Simulation summary

alpha-Al2O3 (R-3c), substitutional C impurity at the Al site, charge 0, spin 1/2, about C3 symmetry, nucleus: Al with 6 O at 1.86 to 1.96 Å, 5.72 Å from the atom with the most spin, mean of 3 alike
functional: HSE
remark: the isotropic part lacks core polarization
isotropic ²⁷Al hyperfine coupling a: 2.08 MHz
axial ²⁷Al hyperfine coupling b (A∥ = a + 2b): 0.21 MHz

AlN, substitutional Si impurity at the N site, charge 0, spin 1/2, about C1 symmetry, nucleus: Al with 4 N at 1.87 to 1.90 Å, 4.84 Å from the atom with the most spin, mean of 2 alike
functional: DD-PBE0 on HSE06 geometries
remark: rough, as it's sensitive to the k-mesh; the isotropic part lacks core polarization
isotropic ²⁷Al hyperfine coupling a: 5.30 MHz
axial ²⁷Al hyperfine coupling b (A∥ = a + 2b): 1.76 MHz